Simulation summary

At the DD-r²SCAN level, the V_O–Hf_Al pair in theta-Al₂O₃ (in its lowest form at each charge) (remark: not checked against measurements) shows a lowest principal value of the elastic dipole tensor for q = +1, EF = E_VBM (positive = expansive) of 8.5 eV, an intermediate principal value of the force dipole tensor (elastic dipole, positive for dilation of the crystal) in the +1 charge state, EF at the valence band top of 10.8 eV and a P1 in the +1 charge state for EF = Ev (elastic dipole principal values ordered P1 ≥ P2 ≥ P3, positive for dilatation of the crystal) of 11.2 eV.
At the DD-r²SCAN level, the Siᵢ–Bi_Si pair in Si-I (in its lowest form at each charge) shows an algebraically smallest eigenvalue of Pij, the elastic dipole tensor, in the 0 charge state (positive if the crystal expands) of 8.7 eV, an intermediate principal elastic dipole component, charge 0 (sign convention: positive = expansive) of 10.1 eV and a maximum eigenvalue of the elastic dipole tensor Pij for q = 0 (positive = expansive) of 31.6 eV.
At the HSE level, La on Zr's site next to N on O's site in HfZrO4 in Pc (an ordered alloy, in its lowest form at each charge) (remark: not checked against measurements) shows a lowest principal value of the elastic dipole tensor for q = +2, EF = E_VBM (positive = expansive) of 18.2 eV, an intermediate principal value of the force dipole tensor (elastic dipole, positive for dilation of the crystal) in the +2 charge state, EF at the valence band top of 24.4 eV and a P1 in the +2 charge state for EF = Ev (elastic dipole principal values ordered P1 ≥ P2 ≥ P3, positive for dilatation of the crystal) of 32.1 eV.
According to r²SCAN, the point defect Bi_Sn in cassiterite (SnO₂) (in its lowest form at each charge) (remark: the supercell may bias an open shell's anisotropy; not checked against measurements) has an algebraically smallest eigenvalue of Pij, the elastic dipole tensor, in the 0 charge state (positive if the crystal expands) of 10.1 eV, an intermediate principal elastic dipole component, charge 0 (sign convention: positive = expansive) of 11.9 eV and a maximum eigenvalue of the elastic dipole tensor Pij for q = 0 (positive = expansive) of 15.5 eV.